DFT results

- ordered CuIn₀.₅Ga₀.₅SeTe (C2): PET-OMAD-S (machine-learned potential) average volume per atom 25.5 Å³ per atom
- Cd₄Zn₂Se₃STe₂ (C2): Stillinger-Weber (force field) average volume per atom 27.4 Å³ per atom
- K2TlI3 (Immm): PET-MAD-S 1.6 (machine-learned potential) average volume per atom 44.3 Å³ per atom
- Ge₂TeSe₄S₂ (C2), -1% [010] uniaxial strain: LDA average volume per atom 22.3 Å³ per atom
- ScRhPtPd (Pmmm): PBEsol average volume per atom 15.1 Å³ per atom
- GdCuOSe (P4/nmm), +0.75% uniaxial strain along [100]: HSE06 average volume per atom 17.0 Å³ per atom
- WNbAl10 (P312): r2SCAN+rVV10 average volume per atom 15.4 Å³ per atom
- MgPb₂SnS₄ (P2/m): LC-ωPBE average volume per atom 23.6 Å³ per atom